{"formula": "α-quartz SiO2", "sg": "P3221", "case": "As on Si's site next to F on O's site, charge 0, C1 symmetry, local vibrational mode: the only one, mainly a stretch of Si-F, in a phonon gap", "xc": "RPBE at r²SCAN's lattice", "remark": "its lab check passed, but had no case like this", "harmonic frequency [1/cm]": 915}
{"formula": "wurtzite gallium nitride", "case": "boron on the gallium site (B_Ga), charge 0, C3v symmetry, local vibrational mode: the 2nd highest of 4, degenerate", "xc": "RPBE at r²SCAN's lattice", "remark": "may lie within the host's longitudinal optical band", "harmonic frequency [1/cm]": 752}
{"formula": "bare Si(001)-2×1", "case": "band of the scissor of SiH2 bonded to two Ge (one mode per cell) at the reacting site after the step SiH2(g) → SiH2* (at neighbouring atoms of two dimers in one row (bare Ge and bare Ge)), cell area 2.4 nm²", "xc": "r²SCAN+rVV10", "remark": "the product may have lower forms", "harmonic vibrational frequency [1/cm]": 908, "harmonic frequency ω of the deuterated analog (D for H) [1/cm]": 657}
{"formula": "gaseous SiFBr2", "case": "name: dibromofluorosilyl radical", "xc": "ωB97X-D3(BJ)", "ω_1 (harmonic, 6 modes in ascending order) [1/cm]": 111, "ω_2 (harmonic, 6 modes in ascending order) [1/cm]": 200, "ω_3 (harmonic, 6 modes in ascending order) [1/cm]": 241, "ω_4 (harmonic, 6 modes in ascending order) [1/cm]": 408, "ω_5 (harmonic, 6 modes in ascending order) [1/cm]": 503, "ω_6 (harmonic, 6 modes in ascending order) [1/cm]": 896}
{"formula": "NH2/NH-terminated β-Si3N4(0001) (6.0 NH2 nm⁻², 6.0 NH nm⁻²)", "case": "band of the scissor of CH2 bonded to C and N (mixed with the antisymmetric deformation of CH3 bonded to N; 2 modes per cell) at the reacting site after the step N-H* + Hf(NEtMe)4 → N-Hf(NEtMe)3* + HNEtMe, cell area 1.5 nm²", "xc": "r²SCAN+rVV10", "remark": "such values missed their lab check in r2SCAN+rVV10; the product may have lower forms", "intensity-weighted ⟨ν̃_harm⟩ [1/cm]": 1457, "harmonic frequency ω of the deuterated analog (D for H) [1/cm]": 1051}
{"formula": "gaseous Ge(NH2)⁺", "case": "singlet, cation of: amidogermanium", "xc": "ωB97X-D3(BJ)", "ω_1 (harmonic, 6 modes in ascending order) [1/cm]": 600, "ω_2 (harmonic, 6 modes in ascending order) [1/cm]": 600, "ω_3 (harmonic, 6 modes in ascending order) [1/cm]": 817, "ω_4 (harmonic, 6 modes in ascending order) [1/cm]": 1550, "ω_5 (harmonic, 6 modes in ascending order) [1/cm]": 3511, "ω_6 (harmonic, 6 modes in ascending order) [1/cm]": 3600}
{"formula": "corundum (aluminum oxide)", "case": "carbon–hydrogen complex (C_O–H_i), charge 0, C1 symmetry, local vibrational mode: the highest of 2, mainly a stretch of C-H", "xc": "RPBE at r²SCAN's lattice", "harmonic frequency [1/cm]": 3088}
{"formula": "gaseous YBr2", "case": "name: yttrium dibromide", "xc": "ωB97X-D3(BJ)", "ω_1 (harmonic, 3 modes in ascending order) [1/cm]": 38, "ω_2 (harmonic, 3 modes in ascending order) [1/cm]": 243, "ω_3 (harmonic, 3 modes in ascending order) [1/cm]": 308}
{"formula": "hydroxylated monoclinic HfO2(-111), with 2.3 terminal OH, 2.3 bridging OH and 2.3 H2O per nm²", "case": "band of the scissor of OH2 bonded to Hf (3 modes per cell), 1.3 nm² cell", "xc": "rev-vdW-DF2", "remark": "such values missed their lab check in r2SCAN+rVV10", "intensity-weighted ⟨ν̃_harm⟩ [1/cm]": 1619}
{"formula": "2H-molybdenum disulphide", "sg": "P63/mmc, hexagonal", "case": "nitrogen–tantalum complex (N_S–Ta_Mo), 2H polytype, at the measured lattice, charge 0, Cs symmetry, local vibrational mode: the 2nd highest of 4", "xc": "RPBE", "harmonic frequency [1/cm]": 587}
{"formula": "gaseous ScOF⁺", "case": "doublet, cation of: fluorooxoscandium", "xc": "ωB97X-D3(BJ)", "ω_1 (harmonic, 3 modes in ascending order) [1/cm]": 159, "ω_2 (harmonic, 3 modes in ascending order) [1/cm]": 750, "ω_3 (harmonic, 3 modes in ascending order) [1/cm]": 806}
{"formula": "Ge(100)-(2×1), with one OH and one H on each dimer, and every OH on the same side of the row", "case": "band of the skeletal bend at N bonded to two C and Hf (mixed with the skeletal bend at Hf bonded to three N and O; rock of CH3 bonded to C; 2 modes per cell) at the reacting site after the step O-H* + Hf(NEtMe)4 → O-Hf(NEtMe)3* + HNEtMe, 1.3 nm² cell", "xc": "PBEsol", "remark": "the product may have lower forms", "intensity-weighted ⟨ν̃_harm⟩ [1/cm]": 429}
{"formula": "monoclinic zirconium dioxide", "case": "aluminum–hydrogen complex (Al_Zr–H_i), charge -2, C1 symmetry, local vibrational mode: the 2nd highest of 3", "xc": "PBEsol at r²SCAN's lattice", "harmonic vibrational frequency (72-site supercell, single k-point) [1/cm]": 1274}
{"formula": "hydroxylated MgO(111), with 13.1 bridging OH per nm²", "case": "band of the umbrella of CH3 bonded to Si (3 modes per cell) at the reacting site after the step O-H* + SiMe3(NMe2) → O-SiMe3* + HNMe2, cell area 0.9 nm²", "xc": "r²SCAN+rVV10", "remark": "such values missed their lab check in r2SCAN+rVV10; the product may have lower forms", "intensity-weighted ⟨ν̃_harm⟩ [1/cm]": 1248, "harmonic frequency ω of the deuterated analog (D for H) [1/cm]": 992}
{"formula": "HfZrO4", "sg": "Pc", "case": "Sr on Hf's site next to interstitial H, polar orthorhombic phase, Hf and Zr in alternate (001) planes, charge -3, C1 symmetry, local vibrational mode: the highest of 3", "xc": "HSE06 at r²SCAN's lattice", "harmonic frequency [1/cm]": 1463}
{"formula": "4H-silicon carbide", "case": "arsenic–hydrogen complex (As_Si–H_i), 4H polytype, charge 0, Cs symmetry, local vibrational mode: the 2nd highest of 3", "xc": "PBEsol at r²SCAN's lattice", "harmonic frequency [1/cm]": 1425}
{"formula": "h-boron nitride", "case": "vacancy–hydrogen complex (Vac_B–H_i), at the measured lattice, charge -1, C2v symmetry, local vibrational mode: the only one, mainly a stretch of N-H", "xc": "r2SCAN", "harmonic frequency [1/cm]": 3254, "harmonic frequency with the defect's H replaced by D [1/cm]": 2385, "harmonic vibrational frequency with one ¹⁴N atom 1.02 Å from the defect's H replaced by ¹⁵N [1/cm]": 3247}
{"formula": "gaseous TaOI⁺", "case": "doublet, cation of: iodooxotantalum", "xc": "ωB97X-D3(BJ)", "ω_1 (harmonic, 3 modes in ascending order) [1/cm]": 192, "ω_2 (harmonic, 3 modes in ascending order) [1/cm]": 271, "ω_3 (harmonic, 3 modes in ascending order) [1/cm]": 1101}
{"formula": "monoclinic InGaZnO4 (IGZO)", "sg": "P2/m, monoclinic", "case": "nitrogen–nitrogen complex (N_O–N_O), Ga and Zn ordered in rows, charge +2, C1 symmetry, local vibrational mode: the only one, mainly a stretch of N-N", "xc": "RPBE at r²SCAN's lattice", "remark": "its lab check passed, but had no case like this; the ground state's spin is unsure", "harmonic frequency [1/cm]": 1314}
{"formula": "diamond (carbon)", "case": "boron–hydrogen complex (B_C–H_i), charge 0, C1 but nearly Cs symmetry, local vibrational mode: the 2nd highest of 3", "xc": "PBEsol at r²SCAN's lattice", "harmonic frequency [1/cm]": 1868}
{"formula": "NH2/H-terminated AlN(10-10) (one NH2 on each surface Al, one H on each surface N)", "case": "band of the wag of NH2 bonded to Al (3 modes per cell) at the reacting site after the step N-H* + MoO2Cl2 → N-MoO2Cl* + HCl, cell area 0.9 nm²", "xc": "rev-vdW-DF2", "remark": "the product may have lower forms; less sure, as it couples to atoms that were held", "intensity-weighted ⟨ν̃_harm⟩ [1/cm]": 655}